Calculated properties

PET-OMAD-S+D3(BJ) (machine-learned potential) predicts that monoclinic AgInCl₄ (C2/m, #12) ((100) in-plane biaxial strain of +1.5%, no out-of-plane cell relaxation) (remark: without LO-TO splitting) has a highest Γ-point phonon frequency of 290 cm⁻¹.